Crystal  Space group  Theory  Remark  E_mix (ref. AgF and KF, both P63/mmc) [meV per atom]
K3AgF4  P63/mmc  optPBE-vdW  doubtful: it includes the strain energy of another functional's geometry  16.27
K₃Ag₅F₈  Amm2, no. 38  r²SCAN  doubtful: the cell and its end members may not have kept one structure  35.57